Simulation summary

We ran DFT (r2SCAN) on the (010) face of Ti2Ta3W (space group P-1) and found that its surface energy γ is 2.5 J/m². When Fe3GaSi2 (space group P-3m1) (double counting: fixed, bands: pbesol, kelvin: 600) is calculated with PBEsol+DMFT at 600 K with a fixed double counting, the relative DMFT spectral weight of the magnetic ions at the poorer gap edge (taken as 0 for no gap or a gap set by a wide band) is 0.00 %. When Ag3P11 (space group Cm) is calculated with DFT (r2SCAN), the net magnetic moment μ is 0.0 μB/atom. When the (410) face of CaY2BeO5 (space group Pnma) is calculated with DFT (r2SCAN), the surface energy γ is 1.2 J/m². We ran DFT (r2SCAN) on the (100) surface of V8MoTc2 (space group C2/m) and found that its E_vac − E_F is 3.8 eV. When Sc6Co2Ge (space group Immm) is calculated with PBEsol+DMFT at 600 K with a fixed double counting, paramagnetic, the band gap of the paramagnetic state from DMFT is 0.0 eV, the effective mass enhancement from dynamical mean-field theory is 1.05, the γ per formula unit (DMFT) is 10.9 mJ/(mol K²), the maximum DMFT instantaneous local moment √⟨m_z²⟩ is 1.40 μ_B and the largest long-lived local moment of the paramagnet along a single axis from dynamical mean-field theory is 0.06 μ_B. When CoNi3 (space group P63/mmc) is calculated with PBEsol+DMFT at 600 K with a fixed double counting, the relative DMFT spectral weight of the magnetic ions at the poorer gap edge (taken as 0 for no gap or a gap set by a wide band) is 0.00 % and the DMFT average long-lived local moment per Co atom is 1.24 μ_B. When Hg2Cd2ZnSe5 (space group I-4m2) is calculated with hybrid DFT (HSE06), the calculated bandgap is 0.8 eV.